Calculated properties

formula	symmetry	theory	reflectance at 450 nm [%]	reflectance at 550 nm [%]	reflectance at 633 nm [%]	reflectance at 650 nm [%]
Ba2Pd4CuSn3	P-4m2	r²SCAN	41	52	56	58
monoclinic ZnPd₆Ba₂As	C2/m	r²SCAN	52	50	48	48
rhombohedral ZnPt₂Sr	R3̄m	r²SCAN	52	53	51	52
tetragonal SnPdAu₂	I4̄m2	r²SCAN	52	59	63	64
cubic AlMn₄Mo	F4̄3m	r²SCAN	56	60	58	57
VAl8	I4/mmm	r²SCAN	74	72	74	74
Ba3Ga2Si3	Cmcm	r²SCAN	49	48	46	45
monoclinic Ir₃Ru₂	C2/c	r²SCAN	72	67	63	63
monoclinic Cd₂AuLi₂	C2/m	r²SCAN	71	82	81	80
Mg2Pd2Sn	P4/mbm	r²SCAN	66	73	76	77
YZr4N4	I4/m	r²SCAN	51	64	63	63
orthorhombic AlPtMgLa	Cmc2₁	r²SCAN	56	55	55	54
La2CoInSn	P4/mmm	r²SCAN	52	52	49	49
orthorhombic Zn₂CuPd₅	Pbam	r²SCAN	55	57	60	61
monoclinic PtSbAs	P2₁/c	r²SCAN	55	53	53	52
tetragonal BiIn₃Pt₄Sr₂	P4̄m2	r²SCAN	51	64	69	70
Sr3Pt2Al9	Immm	r²SCAN	54	53	54	55
cubic Ca₆Sb₂ON	Fm3̄m	r²SCAN	28	20	14	16
tetragonal Mn₅CrV₄	P4/mmm	r²SCAN	45	45	50	51
orthorhombic PtPdNb	Pmmm	r²SCAN	54	53	55	56
monoclinic Ga₈Ni₃Y₃	C2/m	r²SCAN	51	54	58	58
Y5MgRu4	P4/mmm	r²SCAN	42	46	53	55
tetragonal Pd₄La₂Ge₃Sb	P4̄m2	r²SCAN	38	50	49	51
SrY4S5	C2/m	r²SCAN	20	65	78	79